sphalerite (zinc monosulfide), Au(Zn) defect
functional: DD-RSH-CAM
distance from the Au atom to its nearest neighbour, S (charge +1): 2.36 Å
displacement of the Au atom from the lattice site (charge +1): 0.27 Å
distance from the Au atom to its nearest neighbour, S (charge 0): 2.42 Å
displacement of the Au atom from the lattice site (charge 0): 0.07 Å
distance from the Au atom to its nearest neighbour, S (charge -1): 2.38 Å
displacement of the Au atom from the lattice site (charge -1): 0.40 Å